Calculated properties

cubic BeS (110)/cubic MgAl₂O₄ (110) stack; r2SCAN+rVV10; ideal work of separation (W_sep) 1.37 J/m^2; d_min (film–substrate) 1.57 Å; potential step due to the interface dipole 1.02 eV
orthorhombic CaTiO₃ (100)/tetragonal Ga₂AsP (112) [zincblende (110)] junction, fit 3; r2SCAN+rVV10 with HSE06 band edges; valence band offset Ev(film) − Ev(substrate) -3.67 eV; conduction band offset Ec(film) − Ec(substrate) -1.50 eV
4H-CdBr₂ (0001) [4H polytype]/orthorhombic CsS (010) junction; r2SCAN+rVV10 with HSE06 band edges; valence band offset Ev(film) − Ev(substrate) -3.47 eV; conduction band offset Ec(film) − Ec(substrate) -2.28 eV
Hf₂OsZn [Fm3̄m]; PBEsol; heat of formation -0.37 eV per atom
RuAl (110)/MgO (001); r2SCAN+rVV10 (remark: this method failed a lab check: a work of adhesion's change between two substrates); separation work 0.900 J/m^2; min(W_sep, 2γ_metal) 0.899 J/m^2; contact angle 132 °
Sr₂Cd₂SbAsF₂ [Pmma]; r2SCAN+rVV10; G 27 GPa; Young's modulus (Y) 68 GPa
film of 1T'-MoTe₂ (001) on hexagonal K₃Sb (101̄0), fit 2; r2SCAN+rVV10 with HSE06 band edges (remark: this method failed a lab check: a barrier's change between two metals on one substrate); barrier height ΦBn 0.575 eV; barrier height ΦBp 0.294 eV
Cu(001) on HfO2(101) (tetragonal zirconia structure); r2SCAN+rVV10; metal–substrate distance 1.71 Å
hexagonal BN (0001)/rhombohedral RbNdSe₂ (0001) junction; r2SCAN+rVV10 with HSE06 band edges (remark: 4f levels left out); valence band offset Ev(film) − Ev(substrate) -4.36 eV; conduction band offset Ec(film) − Ec(substrate) -1.35 eV
film of fcc Cu (111) on cubic SrCl₂ (111); r2SCAN+rVV10 with HSE06 band edges (remark: this method failed a lab check: a barrier's change between two metals on one substrate); barrier height ΦBn 2.94 eV; barrier height ΦBp 3.71 eV
YNi₂Si₂ [P4/nmm]; r2SCAN; heat of formation -0.87 eV per atom
Sr/BeTe (001) Schottky junction; r2SCAN; interfacial energy σ -2.33 J/m^2